DFT results

| Formula | Space group | System | Theory | Remark | Result |
|---|---|---|---|---|---|
| ZnRh3 | I4/mmm | - | r²SCAN | - | ρλ figure of merit for basal-plane transport 10.22 10⁻¹⁶ Ω m²; ρλ product along [001] 14.09 10⁻¹⁶ Ω m² |
| tetragonal TaRuO₄ | I4₁md | - | PBEsol | doubtful | C44 105.5 GPa; νH 0.325; polycrystalline longitudinal sound velocity 6.795 km/s; transverse elastic wave velocity in the polycrystal 3.460 km/s; ΘD (elastic) 518.5 K |
| Ti2Mo2C3 | C2/m | - | r²SCAN | - | calculated band gap 0.0 eV |
| antiperovskite Li₃TeH | - | - | r²SCAN | - | static dielectric constant 18 |
| Fe6AlGaGe4 | Immm | - | HSE06 | - | atomic volume 15 A^3/atom |
| hexagonal ZrHfCS | P-6m2 | - | PET-OMAD-S (machine-learned potential) | - | atomic volume 15 A^3/atom |
| monoclinic Bi₂EuK₃S₆ | C2/m | - | HSE06 | - | atomic volume 27 A^3/atom |
| monoclinic BiSrS₂Cl | C2/m | on the lattice of CaBiS2Cl | r²SCAN | - | lowest zone-center optical phonon frequency (negative if imaginary) 27.05 cm-1; average electronic part of the relative permittivity 5.434; polarization-averaged long-wavelength refractive index 2.331 |